Formula, Case, Method, Remark, Result
bare TiSi₂(001) in the C54 phase, "MoO2Cl2 adsorbed on a full inhibitor layer of ethanol (bound by EtOH → C2H5O* + H*; 5.1 per nm²), lateral cell area 1.57 nm², under 10 Pa of gas", transition-state theory on r²SCAN+rVV10, not checked against measurements; it binds more strongly between the inhibitors; rates may be too high at low temperature; the slab has a lower form; with estimated vibrations, "base-10 logarithm of the equilibrium fractional coverage of the intact adsorbate at 400 °C, without reactions -9.2"
"native oxide of Co metal (wurtzite CoO(0001) model, 5.7 bridging OH groups per nm²)", "bis(ethylcyclopentadienyl)ruthenium adsorbed on a full inhibitor layer of butanethiol (bound by BuSH + OH* → C4H9S* + H2O; 5.7 per nm²), lateral cell area 1.40 nm², under 10 Pa of gas", transition-state theory on rev-vdW-DF2//r²SCAN+rVV10, not checked against measurements; this method nearly closes the oxide's gap; with estimated vibrations, "base-10 logarithm of the equilibrium fractional coverage of the intact adsorbate at 250 °C, without reactions -10.9"
non-crystalline SiO₂ with 4.1 surface OH groups per square nanometer, "bis(cyclopentadienyl)ruthenium adsorbed on a full inhibitor layer of (dimethylamino)trimethylsilane (bound by SiMe3(NMe2) + H* → SiC3H9* + C2H7N; 2.8 per nm²), less one molecule per cell,, lateral cell area 1.45 nm², under 10 Pa of gas", transition-state theory on ωB97M-V//r²SCAN+rVV10, not checked against measurements; one patch of a glass that a learned potential made; the slab has a lower form; with estimated vibrations, "base-10 logarithm of the equilibrium fractional coverage of the intact adsorbate at 250 °C, without reactions -5.8"
bare Mo(110), "MoOF4 adsorbed on a full inhibitor layer of butanethiol (bound by BuSH → C4H9S* + ½ H2; 5.9 per nm²), 1.54 nm² cell, gas at 10 Pa", transition-state theory on r²SCAN+rVV10, "not checked against measurements; it binds more strongly between the inhibitors; rates may be too high at low temperature; the adsorbed precursor is ionized, so this holds only at about one per cell; with estimated vibrations", "base-10 logarithm of the equilibrium fractional coverage of the intact adsorbate at 400 °C, without reactions -3.3"
"amorphous MoO₃, OH coverage 4.1 nm⁻² (native MoOx model)", "HfCl4 adsorbed on a full inhibitor layer of (dimethylamino)trimethylsilane (bound by SiMe3(NMe2) + H* → SiC3H9* + C2H7N; 2.7 per nm²), less one molecule per cell,, lateral cell area 1.46 nm², under 10 Pa of gas", transition-state theory on rev-vdW-DF2//r²SCAN+rVV10, not checked against measurements; one patch of a glass that a learned potential made; with estimated vibrations, "base-10 logarithm of the equilibrium fractional coverage of the intact adsorbate at 250 °C, without reactions -4.1"
clean tungsten (110) surface, "(cyclopentadienyl)tris(dimethylamido)hafnium adsorbed on a full inhibitor layer of thiophene (bound by thiophene → C4H4S*; 2.7 per nm²), less one molecule per cell,, lateral cell area 1.48 nm², under 10 Pa of gas", transition-state theory on r²SCAN+rVV10, not checked against measurements; with estimated vibrations, "base-10 logarithm of the equilibrium fractional coverage of the intact adsorbate at 250 °C, without reactions -5.6"
"AlN(0001), with NH2 on three in four of the top Al atoms and NH3 on the rest", "tricarbonyl(2,3-dimethylbutadiene)ruthenium adsorbed, 1.00 nm² cell, gas at 10 Pa", transition-state theory on rev-vdW-DF2//r²SCAN+rVV10, not checked against measurements; the polar slab has an unscreened field, "base-10 logarithm of the equilibrium fractional coverage of the intact adsorbate at 250 °C, without reactions -9.4"
clean ruthenium (0001) surface, "RuO4 adsorbed on a full inhibitor layer of pyridine (bound by pyridine → pyridine*; 2.5 per nm²), less one molecule per cell,, lateral cell area 1.57 nm², under 10 Pa of gas", transition-state theory on r²SCAN+rVV10, not checked against measurements; with estimated vibrations, "base-10 logarithm of the equilibrium fractional coverage of the intact adsorbate at 250 °C, without reactions 0.0"
clean cobalt (0001) surface, "MoO2Cl2 adsorbed on a full inhibitor layer of acetic acid (bound by AcOH → C2H3O2* + ½ H2; 6.8 per nm²), lateral cell area 1.47 nm², under 10 Pa of gas", transition-state theory on optB88-vdW//r²SCAN+rVV10, "not checked against measurements; the adsorbed precursor is ionized, so this holds only at about one per cell; with estimated vibrations", "base-10 logarithm of the equilibrium fractional coverage of the intact adsorbate at 400 °C, without reactions -7.8"
clean copper (111) surface, "H2O adsorbed on a full inhibitor layer of methanethiol (bound by MeSH → CH3S* + ½ H2; 6.1 per nm²), lateral cell area 1.48 nm², under 10 Pa of gas", transition-state theory on r²SCAN+rVV10, this method missed its lab check on layers' densities and losses, "base-10 logarithm of the equilibrium fractional coverage of the intact adsorbate at 250 °C, without reactions -7.3"
"hydroxylated monoclinic ZrO2(-111), with 4.5 bridging OH per nm²", "tricarbonyl(trimethylenemethane)ruthenium adsorbed on a full inhibitor layer of butanethiol (bound by BuSH + OH* → C4H9S* + H2O; 3.0 per nm²), less one molecule per cell,, 1.33 nm² cell, gas at 10 Pa", transition-state theory on r²SCAN+rVV10, not checked against measurements; with estimated vibrations, "base-10 logarithm of the equilibrium fractional coverage of the intact adsorbate at 250 °C, without reactions -5.0"
amorphous Al2O3 with 7.2 OH per nm², "dicarbonyl(methylcyclopentadienyl)(nitrosyl)molybdenum adsorbed on a full inhibitor layer of (dimethylamino)trimethylsilane (bound by SiMe3(NMe2) + H* → SiC3H9* + C2H7N; 2.7 per nm²), less one molecule per cell,, 1.11 nm² cell, gas at 10 Pa", transition-state theory on r²SCAN+rVV10, not checked against measurements; one patch of a glass that a learned potential made; the slab has a lower form; with estimated vibrations, "base-10 logarithm of the equilibrium fractional coverage of the intact adsorbate at 250 °C, without reactions -7.6"
amorphous HfO2 with 6.7 OH per nm², "tetrakis(dimethylamido)hafnium adsorbed on a full inhibitor layer of benzenethiol (bound by PhSH + OH* → C6H5S* + H2O; 4.2 per nm²), less one molecule per cell,, 1.19 nm² cell, gas at 10 Pa", transition-state theory on ωB97M-V//r²SCAN+rVV10, not checked against measurements; one patch of a glass that a learned potential made; with estimated vibrations, "base-10 logarithm of the equilibrium fractional coverage of the intact adsorbate at 250 °C, without reactions -5.8"
clean TiN(100), "(cyclopentadienyl)trimethoxohafnium adsorbed, lateral cell area 1.16 nm², under 10 Pa of gas", transition-state theory on optB88-vdW//r²SCAN+rVV10, not checked against measurements; crowded by its periodic images, "base-10 logarithm of the equilibrium fractional coverage of the intact adsorbate at 250 °C, without reactions 0.0"
non-crystalline TiO₂ with 4.1 surface OH groups per square nanometer, "tricarbonyl(trimethylenemethane)ruthenium adsorbed on a full inhibitor layer of trimethoxy(propyl)silane (bound by Si(nPr)(OMe)3 + H* → SiC5H13O2* + CH4O; 2.0 per nm²), less one molecule per cell,, lateral cell area 1.46 nm², under 10 Pa of gas", transition-state theory on HSE06-D3(BJ)//r²SCAN+rVV10, not checked against measurements; one patch of a glass that a learned potential made; with estimated vibrations, "base-10 logarithm of the equilibrium fractional coverage of the intact adsorbate at 250 °C, without reactions -5.6"
"SiC (4H polytype, (0001) surface, one OH bound to each top Si)", "HfCl4 adsorbed, lateral cell area 0.98 nm², under 10 Pa of gas", transition-state theory on rev-vdW-DF2//r²SCAN+rVV10, not checked against measurements; on the hexagonally stacked one of this polytype's two terraces, "base-10 logarithm of the equilibrium fractional coverage of the intact adsorbate at 250 °C, without reactions -6.4"
"Si(100)-(2×1), with one H on each dimer atom", "Mo(CO)6 adsorbed, 1.18 nm² cell, gas at 10 Pa", transition-state theory on rev-vdW-DF2//r²SCAN+rVV10, not checked against measurements, "base-10 logarithm of the equilibrium fractional coverage of the intact adsorbate at 250 °C, without reactions -10.1"